Compound & Space group & System & Method & Remark & Average DOS within approximately ±0.2 eV of the Fermi level [states/eV per atom] \\
\hline
Mg$_{2}$Au$_{4}$CuSn(10-10) surface & R-3m, No. 166 & 6.6 Å thick film & DFT (PBEsol) & doubtful & 0.373 \\
MgIrZn & - & (110)-oriented slab, thickness ~9 Å, Al replacing the outermost Mg atoms & WC & - & 0.560 \\
NiAl$_{6}$ & R-3, No. 148 & - & hybrid DFT (HSE06) & - & 0.307 \\
Ba$_{2}$MoO$_{4}$(001) surface & I4/mmm, No. 139 & 6.7 Å thick film & DFT (PBEsol) & - & 0.488 \\
Au4Al & P213 & (001) surface, 3.5 Å film & DFT (PBEsol) & doubtful & 0.293 \\
Nb5S2 & I4/mmm & - & BLYP & - & 0.753 \\
MgSc$_{4}$AgZn$_{2}$(11-20) surface & R-3m, No. 166 & 11.9 Å thick film & HSEsol & - & 0.699 \\
Ta$_{5}$Mo$_{4}$Ni(101) surface & P4/mmm, No. 123 & 9.4 Å thick film & DFT (PBEsol) & - & 1.018 \\